Within r²SCAN, a Ga atom (bonded to 6 O; to 5 O without the defect; 3.92 Å from the defect) at interstitial H (charge -1; as a hydroxyl; nearest metals Ga at 2.5 Å, In at 2.6 Å, Ga at 2.7 Å, In at 2.7 Å and In at 3.5 Å) in amorphous indium-gallium oxide (1:2 In:Ga) (remark: not checked against measurements; a learned potential made the glass; metals trap two of the electrons, and in HSE06 such forms are almost never as stable as charge +1; includes a lasting rearrangement of the glass; without the cell's charged background, about 0.2 eV higher per unit of positive charge; with the core hole its sign may differ) is found to have an initial-state contribution to the Ga 1s binding energy shift from the average over Ga atoms in the defect-free film of -0.33 eV and a Ga 1s binding energy shift in the initial-state approximation, relative to the same atom without the defect of 0.33 eV.

Within r²SCAN, a Ga atom (bonded to 5 O; 3.75 Å from the defect) at interstitial H (charge -1; as H on metal; nearest metals Ga at 1.6 Å, In at 2.1 Å, In at 2.7 Å, Zn at 3.3 Å and In at 3.4 Å) in InGaZnO4 with an amorphous structure (remark: not checked against measurements; a learned potential made the glass; usually not the lowest form at this charge; without the cell's charged background, about 0.2 eV higher per unit of positive charge; with the core hole its sign may differ) is found to have an initial-state contribution to the Ga 1s binding energy shift from the average over Ga atoms in the defect-free film of 0.24 eV and a Ga 1s binding energy shift in the initial-state approximation, relative to the same atom without the defect of 0.05 eV.

Within r²SCAN, a Ga atom (bonded to 4 O; 2.57 Å from the defect) at interstitial H (charge -1; as H on metal; nearest metals Ga at 1.7 Å, Ga at 1.8 Å, Ga at 2.6 Å, Ga at 3.2 Å and Ga at 3.4 Å) in Ga2O3 with an amorphous structure (remark: not checked against measurements; a learned potential made the glass; usually not the lowest form at this charge; without the cell's charged background, about 0.2 eV higher per unit of positive charge; with the core hole its sign may differ) is found to have an initial-state contribution to the Ga 1s binding energy shift from the average over Ga atoms in the defect-free film of -0.03 eV and a Ga 1s binding energy shift in the initial-state approximation, relative to the same atom without the defect of -0.01 eV.

Within r²SCAN, a Ga atom (bonded to 4 O; 2.89 Å from the defect) at interstitial H (charge -1; as H on metal; nearest metals Zn at 1.7 Å, In at 2.0 Å, Ga at 2.9 Å, Zn at 2.9 Å and Zn at 3.2 Å) in amorphous In-Ga-Zn oxide (In:Ga:Zn = 3:1:2) (remark: not checked against measurements; a learned potential made the glass; usually not the lowest form at this charge; without the cell's charged background, about 0.2 eV higher per unit of positive charge; with the core hole its sign may differ) is found to have an initial-state contribution to the Ga 1s binding energy shift from the average over Ga atoms in the defect-free film of -0.05 eV and a Ga 1s binding energy shift in the initial-state approximation, relative to the same atom without the defect of -0.01 eV.

Within r²SCAN, a Ga atom (bonded to 5 O; to 4 O without the defect; 3.51 Å from the defect) at an O vacancy (charge 0; the missing O was bonded to 1 Ga and 2 Zn; nearest metals Ga at 1.6 Å, Zn at 1.6 Å, Zn at 2.8 Å, Zn at 3.0 Å and Zn at 3.3 Å) in amorphous 2:1:1 indium-gallium-zinc oxide (remark: not checked against measurements; a learned potential made the glass; with the core hole its sign may differ) is found to have an initial-state contribution to the Ga 1s binding energy shift from the average over Ga atoms in the defect-free film of -0.20 eV and a Ga 1s binding energy shift in the initial-state approximation, relative to the same atom without the defect of -0.04 eV.

A Ga atom (with a share of the trapped electrons; neighbours O at 1.83, 1.97 and 2.02 Å; nearest metal In at 2.64 Å; 2.2 Å from the defect) at an O vacancy holding one H (charge -1; as H on metal; the missing O was bonded to 1 In and 3 Ga; nearest metals Ga at 1.8 Å, Ga at 2.2 Å, In at 2.2 Å, Ga at 2.4 Å and Ga at 3.0 Å) in amorphous 1:3:2 indium-gallium-zinc oxide was studied in r²SCAN (remark: not checked against measurements; a learned potential made the glass; metals trap two of the electrons, and in HSE06 such forms are almost never as stable as charge +1; includes a lasting rearrangement of the glass; without the cell's charged background, about 0.2 eV higher per unit of positive charge; with the core hole its sign may differ), where its initial-state contribution to the Ga 1s binding energy shift from the average over Ga atoms in the defect-free film equals 0.10 eV and its Ga 1s binding energy shift in the initial-state approximation, relative to the same atom without the defect equals 0.15 eV.

A Ga atom (bonded to 4 O; to 5 O without the defect; 3.57 Å from the defect) at interstitial H (charge +1; as a hydroxyl; nearest metals In at 2.6 Å, In at 2.6 Å, In at 2.9 Å, In at 3.2 Å and Ga at 3.4 Å) in amorphous indium-gallium oxide (2:1 In:Ga) was studied in r²SCAN (remark: not checked against measurements; a learned potential made the glass; without the cell's charged background, about 0.2 eV higher per unit of positive charge; with the core hole its sign may differ), where its initial-state contribution to the Ga 1s binding energy shift from the average over Ga atoms in the defect-free film equals 0.49 eV and its Ga 1s binding energy shift in the initial-state approximation, relative to the same atom without the defect equals 0.06 eV.

A Ga atom (bonded to 4 O; 2.85 Å from the defect) at interstitial H (charge -1; as a hydroxyl; nearest metals Zn at 2.4 Å, Zn at 2.5 Å, Ga at 2.5 Å, Ga at 2.8 Å and In at 3.2 Å) in amorphous 1:1:4 indium-gallium-zinc oxide was studied in r²SCAN (remark: not checked against measurements; a learned potential made the glass; it may ionize in a larger cell; metals trap two of the electrons, and in HSE06 such forms are almost never as stable as charge +1; includes a lasting rearrangement of the glass; without the cell's charged background, about 0.2 eV higher per unit of positive charge; with the core hole its sign may differ), where its initial-state contribution to the Ga 1s binding energy shift from the average over Ga atoms in the defect-free film equals -0.26 eV and its Ga 1s binding energy shift in the initial-state approximation, relative to the same atom without the defect equals 0.01 eV.

A Ga atom (bonded to 5 O; 3.82 Å from the defect) at an O vacancy (charge +2; the missing O was bonded to 4 In; nearest metals In at 2.4 Å, In at 2.6 Å, In at 2.6 Å, In at 2.7 Å and Ga at 3.8 Å) in amorphous 3:2:1 indium-gallium-zinc oxide was studied in r²SCAN (remark: not checked against measurements; a learned potential made the glass; without the cell's charged background, about 0.2 eV higher per unit of positive charge; with the core hole its sign may differ), where its initial-state contribution to the Ga 1s binding energy shift from the average over Ga atoms in the defect-free film equals -0.13 eV and its Ga 1s binding energy shift in the initial-state approximation, relative to the same atom without the defect equals 0.06 eV.

A Ga atom (bonded to 4 O; 3.64 Å from the defect) at an O vacancy holding one H (charge +1; as H on metal; the missing O was bonded to 2 In and 1 Ga; nearest metals Ga at 1.7 Å, In at 2.2 Å, In at 2.3 Å, Zn at 2.7 Å and Zn at 3.5 Å) in amorphous In-Ga-Zn oxide (In:Ga:Zn = 4:2:3) was studied in r²SCAN (remark: not checked against measurements; a learned potential made the glass; without the cell's charged background, about 0.2 eV higher per unit of positive charge; with the core hole its sign may differ), where its initial-state contribution to the Ga 1s binding energy shift from the average over Ga atoms in the defect-free film equals 0.20 eV and its Ga 1s binding energy shift in the initial-state approximation, relative to the same atom without the defect equals 0.00 eV.

Within r²SCAN, a Ga atom (bonded to 4 O; 3.81 Å from the defect) at interstitial H (charge -1; as a hydroxyl; nearest metals Ga at 2.6 Å, Zn at 2.7 Å, Ga at 3.1 Å, Ga at 3.2 Å and Ga at 3.3 Å) in amorphous gallium-zinc oxide (5:1 Ga:Zn) (remark: not checked against measurements; a learned potential made the glass; metals trap two of the electrons, and in HSE06 such forms are almost never as stable as charge +1; includes a lasting rearrangement of the glass; without the cell's charged background, about 0.2 eV higher per unit of positive charge; with the core hole its sign may differ) is found to have an initial-state contribution to the Ga 1s binding energy shift from the average over Ga atoms in the defect-free film of 0.11 eV and a Ga 1s binding energy shift in the initial-state approximation, relative to the same atom without the defect of -0.03 eV.

A Ga atom (bonded to 4 O and 1 H; to 4 O without the defect; 2.03 Å from the defect) at an O vacancy holding one H (charge +1; as H on metal; the missing O was bonded to 2 Ga and 1 Zn; nearest metals Zn at 1.9 Å, Ga at 2.1 Å, Ga at 2.2 Å, Ga at 3.2 Å and Zn at 3.2 Å) in amorphous Ga-Zn oxide (Ga:Zn = 1:1) was studied in r²SCAN (remark: not checked against measurements; a learned potential made the glass; without the cell's charged background, about 0.2 eV higher per unit of positive charge; with the core hole its sign may differ), where its initial-state contribution to the Ga 1s binding energy shift from the average over Ga atoms in the defect-free film equals 0.38 eV and its Ga 1s binding energy shift in the initial-state approximation, relative to the same atom without the defect equals 0.45 eV.

Within r²SCAN, a Ga atom (bonded to 5 O; 3.16 Å from the defect) at interstitial H (charge -1; as H on metal; nearest metals Ga at 1.7 Å, Zn at 1.7 Å, Ga at 2.5 Å, Zn at 2.7 Å and Ga at 3.0 Å) in amorphous 1:2:1 indium-gallium-zinc oxide (remark: not checked against measurements; a learned potential made the glass; usually not the lowest form at this charge; includes a lasting rearrangement of the glass; without the cell's charged background, about 0.2 eV higher per unit of positive charge; with the core hole its sign may differ) is found to have an initial-state contribution to the Ga 1s binding energy shift from the average over Ga atoms in the defect-free film of 0.01 eV and a Ga 1s binding energy shift in the initial-state approximation, relative to the same atom without the defect of 0.21 eV.

Within r²SCAN, a Ga atom (with a share of the trapped electrons; neighbours O at 1.89, 1.90 and 1.92 Å; nearest metal Ga at 2.50 Å; 1.72 Å from the defect) at an O vacancy (charge 0; the missing O was bonded to 3 Ga; nearest metals Ga at 1.5 Å, Ga at 1.7 Å, Ga at 2.5 Å, In at 3.0 Å and Ga at 3.3 Å) in amorphous In-Ga oxide (In:Ga = 1:1) (remark: not checked against measurements; a learned potential made the glass; with the core hole its sign may differ) is found to have an initial-state contribution to the Ga 1s binding energy shift from the average over Ga atoms in the defect-free film of 0.08 eV and a Ga 1s binding energy shift in the initial-state approximation, relative to the same atom without the defect of 0.14 eV.